According to PBEsol, Ti2SnC (titanium tin carbide) (R3m, #160) (remark: without LO-TO splitting) has a highest phonon wavenumber at q = 0 (without LO–TO splitting) of 630 cm-1.
At the HSE06 level, the Ca-Zn-Ga compound CaZnGa2 (Cmcm, #63) (remark: doubtful: it includes the strain energy of another functional's geometry) shows an E_form of -0.36 eV per atom.
According to optPBE-vdW, AlGa2P2As (P-3m1, #164) (at 6 GPa) has an atomic volume of 16.9 Å3/atom.
According to r2SCAN, A15 Cr3Ge has a lowest zone-centre optic mode frequency (negative when imaginary) of 159.3 cm-1.
According to PBEsol, Ba3La (Pmm2) has an E_form of 0.15 eV per atom.
According to PBEsol, the Ta-Cr-Mn-Fe compound Ta2CrMn2Fe (C2/m, #12) has an E_form of -0.23 eV per atom.
At the PBEsol level, the Mo-Ni-Cu compound MoNiCu (I4mm, #107) shows a density of states within about 0.2 eV of the Fermi energy of 0.669 states/eV per atom, a mean carrier speed at the Fermi energy of 4.498 10⁵ m/s, a G_VRH of 98.23 GPa, an E_VRH of 257.1 GPa, an elastic constant C11 of 377.0 GPa and an elastic constant C12 of 136.2 GPa.
According to PET-OMat-S (machine-learned potential), Ba2CaMgZn2Se6 (C2/m) has an E_form of -1.44 eV per atom.
According to B1WC, SnCdS2 (tin cadmium sulfide) (C2, #5) has a theoretical minimum direct energy gap of 1.831 eV.
According to rSCAN, the Ni-Ga-Al compound Ni2GaAl (Fm-3m, #225) has an atomic volume of 11.8 Å3/atom.
According to LDA, the Mg-La-Ag-In compound MgLaAgIn (F-43m, #216) (remark: without LO-TO splitting) has a highest phonon wavenumber at q = 0 (without LO–TO splitting) of 180 cm-1.
At the SOGGA level, TiNbP2 (titanium niobium phosphide) (P-3m1, #164) (on the lattice of TiWP2) shows a lowest zone-centre optic mode frequency (negative when imaginary) of 230.8 cm-1.
At the TPSS level, HgGaSe (mercury gallium selenide) (P-6m2, #187) (remark: doubtful: the gap is so narrow that the bands may be crossed or inverted) shows a theoretical minimum direct energy gap of 0.625 eV.
At the PBEsol+SOC level, Ca2SnP2 (calcium tin phosphide) (Cmc2_1, #36) (remark: doubtful: it includes the strain energy of another functional's geometry) shows an E_form of -0.82 eV per atom.
At the AM05 level, La2SrS2F4 (I4/mmm, #139) (+1% biaxial strain in the (001) plane) shows an elastic strain energy of 1.356 meV atom⁻¹ and a mean biaxial stress (tension positive) of 1.438 GPa.
At the PBEsol level, the Ni-Cu compound NiCu2 (P-3m1, #164) (+2.25% uniaxial strain along [11-20]) shows a lowest zone-centre optic mode frequency (negative when imaginary) of 107.2 cm-1.
At the PBEsol level, PbO2 (lead dioxide) (C2/m, #12) (+2% uniaxial strain along [010]) shows a density of states within about 0.2 eV of the Fermi energy of 0.169 states/eV per atom, an elastic strain energy of 2.665 meV atom⁻¹ and a longitudinal stress in uniaxial tension (+) or compression (−) of 2.834 GPa.
According to vdW-DF, Ca2BiSbO6 (R-3) has an atomic volume of 15.4 Å3/atom.
According to MACE-MPA-0 (machine-learned potential), Ba2LaNbO6 (barium lanthanum niobium oxide) (R-3, #148) (+0.8% biaxial strain in the (0001) plane) has an elastic strain energy of 1.356 meV atom⁻¹ and a mean biaxial stress (tension positive) of 1.631 GPa.
At the SCAN level, Ga2Se3 (gallium(III) selenide) (Pnma, #62) (remark: doubtful: it includes the strain energy of another functional's geometry) shows an E_form of -0.53 eV per atom. In the lab, Ga2Se3 (phase not stated) shows a formation enthalpy of -406 kJ/mol (298 K, emf cell).
According to r²SCAN+D4, Li4HF3 (Pm-3m, #221) (+1.5% shear strain between [110] and [001]) (remark: without LO-TO splitting) has a highest phonon wavenumber at q = 0 (without LO–TO splitting) of 991 cm-1.
According to PET-OMAD-S (machine-learned potential), Ca2SSe (R-3m, #166) (+1.5% biaxial strain in the (0001) plane) has an atomic volume of 24.2 Å3/atom.
According to PET-OMAD-S (machine-learned potential), MgYPdAg (F-43m) has an incompressibility of 81 GPa.
At the EAM (force field) level, the Ta-Pt compound TaPt5 (C2/m, #12) (-1.5% biaxial strain in the (001) plane) shows an elastic strain energy of 2.764 meV atom⁻¹ and a mean biaxial stress (tension positive) of -1.908 GPa.